Simulation summary

crystal & space group & system & method & total spin population on the C atoms [electrons] & total spin population on the Na atoms [electrons] \\
\hline
C & Fd-3m & Na_C defect, charge state -2, total spin 1/2, approximate point group C3v & DD-PBE0 on HSE06 geometries & 0.95 & 0.05 \\